Relaxed structures from a DFT study of a regular O atom near the interface of Al2O3 on As-terminated In0.5Ga0.5As(001)

They can include metastable forms and reference structures, such as a clean host or a free molecule. Learned potentials proposed many of the starting structures, and made any amorphous part.

A reaction's end (Al58As56Ga24H5In24O81, charge +1), relaxed in HSE06:
248
Lattice="11.849 0 0 0 11.7451 0 -0.5169 -0.4714 31.2563" pbc="T T T"
As 0.932 0.727 0.226
As 7.952 2.064 0.247
As 4.151 4.71 0.2
As 8.125 7.747 0.267
As 10.661 4.824 0.397
H 5.254 5.74 0.391
As 0.669 6.492 0.499
As 3.468 9.332 0.634
As 9.606 9.691 0.65
In 11.815 2.749 1.566
In 5.797 8.724 1.556
Ga 2.662 11.461 1.6
In 5.722 2.934 1.687
Ga 8.529 -0.003 1.757
Ga 2.633 5.71 1.901
Ga 9.014 5.928 1.855
In 11.7 8.604 1.885
As 4.119 1.295 3.019
As 10.1 1.38 3.114
As 7.393 4.405 3.111
As 4.2 7.188 3.18
As 7.259 10.164 3.215
As 1.422 4.111 3.299
As 1.404 10.126 3.302
As 10.149 7.275 3.512
Ga 8.703 2.825 4.581
In 5.67 11.658 4.647
Ga 2.857 2.717 4.681
In 5.729 5.714 4.691
Ga 2.82 8.633 4.678
In 11.603 11.611 4.671
In 11.731 5.641 4.779
Ga 8.664 8.742 4.772
As 1.431 1.285 6.138
As 7.334 1.355 6.089
As 4.188 4.198 6.17
As 10.042 4.224 6.168
As 1.464 7.178 6.176
As 7.297 7.217 6.172
As 4.145 10.145 6.152
As 10.059 10.173 6.21
Ga 8.686 -0.093 7.609
In 11.691 2.771 7.603
Ga 2.81 5.693 7.608
Ga 8.691 5.745 7.611
In 11.683 8.651 7.622
Ga 2.779 11.58 7.635
In 5.781 2.766 7.652
In 5.734 8.695 7.651
As 4.168 1.297 9.117
As 10.082 1.327 9.082
As 1.422 4.258 9.082
As 7.343 4.281 9.112
As 4.152 7.169 9.081
As 10.066 7.197 9.101
As 1.423 10.115 9.115
As 7.348 10.174 9.099
Ga 2.798 2.8 10.541
Ga 8.742 2.813 10.533
In 5.775 -0.143 10.614
In 11.673 -0.14 10.551
In 5.718 5.727 10.582
In 11.645 5.695 10.554
Ga 2.786 8.607 10.554
Ga 8.711 8.702 10.564
As 1.4 1.373 12.004
As 7.384 1.396 12.04
As 1.385 7.151 12.029
As 7.315 7.218 12.019
As 4.201 10.041 12.012
As 4.143 4.242 12.081
As 10.099 4.204 12.07
As 10.107 10.157 12.058
Ga 2.811 -0.161 13.311
Ga 8.674 5.713 13.412
Ga 8.792 -0.026 13.488
Ga 2.694 5.665 13.519
In -0.166 8.642 13.512
In -0.136 2.789 13.608
In 5.811 2.838 13.558
In 5.761 8.62 13.605
As 4.161 1.241 14.808
As 1.465 10.223 14.836
As 9.997 7.135 14.889
As 7.444 10.241 14.887
As 4.032 7.109 14.997
As 7.335 4.408 15.067
As 10.167 1.34 15.161
As 1.409 4.23 15.186
In 5.687 -0.209 16.328
Ga 2.846 8.838 16.338
Ga 8.818 8.774 16.326
Ga 2.805 2.493 16.437
Ga 8.736 2.938 16.47
In 11.539 5.782 16.5
In 5.565 5.702 16.602
In -0.08 11.46 16.586
As 0.742 7.975 17.545
As 6.613 7.97 17.534
H 8.456 0.317 17.712
As 7.353 1.356 17.735
As 2.12 0.552 17.819
As 4.57 3.479 17.831
As 4.75 9.621 17.892
As 10.652 9.475 17.953
As 9.964 4.53 18.244
H 1.062 7.686 18.997
H 3.911 0.253 19.339
Al 2.941 3.997 19.416
O 1.359 4.703 19.748
O 9.546 -0.197 19.766
O 6.86 5.901 19.849
O -0.067 1.996 19.94
Al -0.215 3.786 19.875
Al 6.929 7.817 19.924
Al 8.618 5.701 19.993
O 4.532 0.425 20.092
Al 1.475 1.102 20.07
Al 7.479 1.729 20.153
O 6.974 9.575 20.21
O 8.776 7.472 20.407
Al 10.368 1.077 20.526
O 9.109 2.357 20.538
O 3.789 5.183 20.543
Al 5.618 10.735 20.495
Al 8.309 10.678 20.544
Al 4.487 2.137 20.61
O 2.697 2.494 20.567
O 6.139 2.788 20.686
O 7.024 0.15 20.871
Al 5.443 5.767 20.891
Al 2.105 5.861 21.051
O 5.428 7.535 21.084
O 1.104 -0.098 21.263
O 2.612 7.54 21.392
O 11.13 3.88 21.605
O 8.722 4.96 21.619
O 0.374 6.4 21.615
Al 9.83 8.249 21.667
O -0.323 8.905 21.84
O 9.127 9.885 21.887
O 4.686 10.107 21.935
Al 9.317 3.331 22.043
Al 4.111 8.351 21.994
O 10.494 0.772 22.292
O 4.391 2.687 22.39
O 6.217 5.126 22.399
Al 1.066 7.873 22.384
Al 0.627 10.421 22.36
Al 6.169 3.319 22.45
O 1.98 4.774 22.497
Al 0.179 4.997 22.645
O 7.785 2.551 22.665
Al 2.721 3.225 22.779
Al 7.904 5.902 22.931
O 9.267 7.169 22.988
O 1.924 9.42 23.006
Al 11.407 1.871 23.346
O 1.238 2.446 23.308
Al 9.721 10.833 23.252
Al 4.785 10.996 23.558
O 5.877 0.762 23.73
O 10.097 3.024 23.691
O 4.096 7.749 23.693
O 11.401 10.738 23.82
O 8.448 0.021 24.008
Al 7.459 1.485 24.029
O 3.531 0.53 24.102
O 1.226 7.326 24.079
O 7.075 7.069 24.217
O 6.079 3.155 24.295
O 11.44 5.187 24.329
O 6.113 10.015 24.34
O 8.291 4.86 24.393
Al 4.636 1.934 24.468
O 9.038 9.442 24.517
O 3.245 3.299 24.599
Al 8.797 7.717 24.623
Al 2.568 8.588 24.55
Al 5.376 7.187 24.766
O 3.756 9.985 24.819
Al 9.946 4.316 24.919
Al 7.689 10.444 24.946
O -0.021 1.399 25.004
Al 6.652 4.621 25.103
Al 1.523 2.384 25.212
O 5.096 5.485 25.248
Al 0.807 6.121 25.318
Al -0.131 -0.281 25.403
Al 3.018 -0.292 25.662
O 7.885 1.67 25.812
Al 3.585 4.62 25.808
O 2.463 5.907 25.925
O 9.58 6.976 25.947
O 1.357 10.743 25.925
Al 5.303 9.843 25.973
O 0.998 3.676 26.238
O 2.471 1.306 26.271
O 4.946 1.964 26.269
O 5.31 8.088 26.295
O 2.231 8.443 26.305
O 10.321 0.055 26.48
O 9.849 3.459 26.456
Al 9.514 1.674 26.614
O 7.091 10.234 26.575
O 6.797 4.095 26.75
Al 6.552 2.332 26.785
O 0.296 6.725 26.905
O 4.408 11.105 26.86
Al 10.578 7.557 27.249
O 11.144 9.256 27.257
Al 1.138 9.556 27.337
O 3.511 3.854 27.442
Al 3.494 2.035 27.544
Al 2.144 6.988 27.469
Al 1.108 3.655 27.975
Al 5.2 7.615 28.035
Al 10.628 10.827 27.986
O 3.83 6.522 28.234
Al 7.691 10.008 28.239
Al 9.689 3.707 28.321
Al 6.75 4.85 28.348
O 9.374 1.931 28.378
O 6.901 2.023 28.442
O 6.584 6.585 28.419
O 8.417 8.457 28.352
O 0.469 11.127 28.365
O 1.858 2.125 28.609
O 1.782 8.449 28.647
Al 4.751 11.212 28.629
O 11.356 4.099 28.674
O 1.683 5.287 28.696
O 9.045 11.109 28.701
O 8.456 4.914 28.756
O 10.342 6.75 28.832
O 4.705 9.155 28.765
O 4.458 1.331 28.894
Al 3.614 4.889 28.97
O 6.548 11.164 28.988
Al 8.439 6.861 29.098
Al 7.991 0.792 29.211
O 5.421 4.094 29.211
O 2.982 11.034 29.177
Al 1.557 0.452 29.35
Al -0.088 5.724 29.35
Al 3.066 9.273 29.58
Al 5.663 2.353 29.708
H 9.502 9.437 30.476
